scalar-relativistic ωB97M-V predicts that the Si + Ar system (two neutral atoms in free space) (lowest electronic state found, head-on collision, by centre-of-mass energy) (remark: not checked against measurements) has a distance of closest approach (at 1000 eV) of 0.4273 Å and a distance of closest approach (at 3000 eV) of 0.262 Å.
scalar-relativistic MP2 gives the Be + In system (two neutral atoms in free space) (lowest electronic state found, head-on collision, by centre-of-mass energy) (remark: not checked against measurements) a distance of closest approach (at 1 eV) of 1.966 Å, a distance of closest approach (at 3 eV) of 1.682 Å, a distance of closest approach (at 10 eV) of 1.367 Å, a distance of closest approach (at 30 eV) of 1.074 Å, a distance of closest approach (at 100 eV) of 0.796 Å and a distance of closest approach (at 300 eV) of 0.577 Å.
scalar-relativistic ωB97M-V predicts that the P + Sr system (two neutral atoms in free space) (lowest electronic state found, head-on collision, by centre-of-mass energy) (remark: not checked against measurements) has a distance of closest approach (at 1000 eV) of 0.523 Å and a distance of closest approach (at 3000 eV) of 0.3459 Å.
scalar-relativistic r2SCAN gives the Ar + Sc system (two neutral atoms in free space) (lowest electronic state found, head-on collision, by centre-of-mass energy) (remark: not checked against measurements) a distance of closest approach (at 1 eV) of 2.235 Å, a distance of closest approach (at 3 eV) of 1.924 Å, a distance of closest approach (at 10 eV) of 1.607 Å, a distance of closest approach (at 30 eV) of 1.302 Å, a distance of closest approach (at 100 eV) of 0.963 Å and a distance of closest approach (at 300 eV) of 0.720 Å.
scalar-relativistic PBE0 predicts that the He + Rh system (two neutral atoms in free space) (lowest electronic state found, head-on collision, by centre-of-mass energy) (remark: not checked against measurements) has a distance of closest approach (at 1000 eV) of 0.270 Å and a distance of closest approach (at 3000 eV) of 0.1519 Å.
scalar-relativistic PBE0 predicts that the Br + Xe system (two neutral atoms in free space) (lowest electronic state found, head-on collision, by centre-of-mass energy) (remark: not checked against measurements) has a distance of closest approach (at 1 eV) of 2.450 Å, a distance of closest approach (at 3 eV) of 2.204 Å, a distance of closest approach (at 10 eV) of 1.886 Å, a distance of closest approach (at 30 eV) of 1.571 Å, a distance of closest approach (at 100 eV) of 1.236 Å and a distance of closest approach (at 300 eV) of 0.946 Å.
scalar-relativistic Hartree-Fock gives the Al + I system (two neutral atoms in free space) (lowest electronic state found, head-on collision, by centre-of-mass energy) (remark: not checked against measurements) a distance of closest approach (at 1 eV) of 1.933 Å, a distance of closest approach (at 3 eV) of 1.841 Å, a distance of closest approach (at 10 eV) of 1.649 Å, a distance of closest approach (at 30 eV) of 1.391 Å, a distance of closest approach (at 100 eV) of 1.058 Å and a distance of closest approach (at 300 eV) of 0.799 Å.
scalar-relativistic CCSD(T) predicts that the Mg + Au system (two neutral atoms in free space) (lowest electronic state found, head-on collision, by centre-of-mass energy) (remark: not checked against measurements) has a distance of closest approach (at 1 eV) of 1.877 Å, a distance of closest approach (at 3 eV) of 1.762 Å, a distance of closest approach (at 10 eV) of 1.553 Å, a distance of closest approach (at 30 eV) of 1.314 Å, a distance of closest approach (at 100 eV) of 1.041 Å and a distance of closest approach (at 300 eV) of 0.791 Å.